## bcc Mo Σ7(321)[-111] symmetric tilt GB with O solute, interstitial dopant, areal concentration 2.69×10¹⁸ m⁻²
r2SCAN meta-GGA results
nearest-neighbor O-Mo distance (shortest): 2.08 Å
net atomic charge of the O solute from Bader analysis: -1.23 e
expansion normal to the boundary relative to the clean boundary: 0.12 Å